Computed values

rev-vdW-DF2 predicts that pseudomorphic Pt on Al(110) (remark: the same calculation in r2SCAN+rVV10 missed its lab check on wetting; the first layer mixes with or tears the substrate; a layer relaxed to another structure in this method; a form with a torn or sheared substrate is lower; includes a change of the substrate itself) has a formation energy per atom of monolayer 3 relative to the unstrained bulk metal of -0.04 eV.